DFT results

r²SCAN+rVV10 predicts that the reaction ZrCl4 → ZrCl3* + Cl* (dissociative adsorption) on bare Si(100), with buckled dimers (p(2×2)) (1.18 nm² surface cell) (remark: the saddle covers only a later part of the step) has a zero-point correction to the barrier height measured from the adsorbed reactants of -0.01 eV and a zero-point energy of the transition state relative to that of the isolated reactants of 0.03 eV. r²SCAN+rVV10 predicts that the reaction SiH4(g) → SiH3* + H* (dissociative adsorption; SiH3 goes to the Si atom and H to the Ge atom) at the two atoms of one dimer (bare Si and bare Ge) on clean Si0.5Ge0.5(001)-(2×1) with ain-plane = a_Si (ε = −2.0%) (surface cell area 2.36 nm²) (remark: one random arrangement of the alloy) has a ΔZPE‡ (transition state minus adsorbed state) of -0.03 eV, a ΔZPE of the transition state relative to the separated reactants of 0.00 eV, a ZPE shift of the initial-state adsorption energy (before reaction) of 0.03 eV and a zero-point vibrational energy (ZPVE) correction to the reaction energy of the product relative to the separated reactants of 0.04 eV. r²SCAN+rVV10 gives the etch step (*O)3SiH + HCl(g) → (*O)3SiCl + H2(g) (HCl replacing H) on α-cristobalite SiO2(101) with 4.9 Si-H per nm² (1.63 nm² supercell) a ΔZPE‡ (relative to the adsorbed state) of -0.03 eV, a ZPE(TS) − ZPE(separated reactants) of 0.01 eV, a zero-point energy term in the adsorption energy of the pre-reaction complex of 0.04 eV and a zero-point correction ΔE_ZPE to the energy of reaction from isolated reactants to isolated products of -0.11 eV. r²SCAN+rVV10 predicts that the etch step (*Ge)2(*GeBr)GeBr + HBr(g) → (*Ge)(*GeBr)GeBr2 + *GeH (HBr breaking the Ge-Ge back bond) on Ge(100)-(2×1), with one Br on each dimer atom (1.28 nm² cell) has a ΔZPE‡ (relative to the adsorbed state) of -0.05 eV, a ZPE(TS) − ZPE(separated reactants) of -0.03 eV, a zero-point energy term in the adsorption energy of the pre-reaction complex of 0.02 eV and a change in zero-point energy from the separated reactants to the product of 0.05 eV.